Computed values

PET-OMAD-S (machine-learned potential) run on Y4GeBiSe2 (space group Imma, No. 74), ordered Imma structure with 46% unlike-atom pairs finished: ΔHf = -1.43 eV per atom
vdW-DF-C09 run on RePd5Pb (space group P4/mmm, No. 123) (remark: doubtful: it includes the strain energy of another functional's geometry) finished: ΔHf = 0.10 eV per atom
PBEsol run on Pb4PSbBr2 (space group P2/m) finished: ΔHf = -0.38 eV per atom
rev-vdW-DF2 run on Cs3RbBr4 (space group Im-3m) finished: ΔHf = -2.09 eV per atom
SevenNet-l3i5 (machine-learned potential) run on Nb2Pt (space group P4/nmm) finished: ΔHf = -0.35 eV per atom
HSE06 run on TiPtSe2Te2 (space group P-3m1, No. 164) (remark: doubtful: it includes the strain energy of another functional's geometry) finished: ΔHf = -0.66 eV per atom
RPA@r²SCAN run on BF2 (space group P21/c, No. 14) finished: ΔHf = -2.47 eV per atom
rev-vdW-DF2 run on PtZrSnSe6 (space group P-31c) finished: ΔHf = -0.62 eV per atom
SCAN run on KZr3O6 (space group Cm, No. 8) (remark: doubtful: it includes the strain energy of another functional's geometry) finished: ΔHf = -3.28 eV per atom
MS0 run on Ba2CdAs2 (space group Ibam, No. 72) (remark: doubtful: it includes the strain energy of another functional's geometry) finished: ΔHf = -1.01 eV per atom
HSE06 run on In2GaAs3 (space group C2/m, No. 12) (remark: doubtful: it includes the strain energy of another functional's geometry) finished: ΔHf = -0.07 eV per atom
PET-OMat-S+D3(BJ) (machine-learned potential) run on Cd5Mg2S6Se (space group R3m, No. 160) finished: ΔHf = -0.88 eV per atom
rMS-RPBEl run on SrAg3Ga2 (space group P6/mmm) finished: ΔHf = -0.28 eV per atom
RPA@r²SCAN run on W5Sn (space group Cmmm, No. 65) finished: ΔHf = 0.32 eV per atom
LDA run on C5H3BrOS (space group P21/c, No. 14) (remark: doubtful: it includes the strain energy of another functional's geometry) finished: ΔHf = -0.12 eV per atom
LDA run on PdGaSn (space group R3m, No. 160) (remark: doubtful: it includes the strain energy of another functional's geometry) finished: ΔHf = -0.22 eV per atom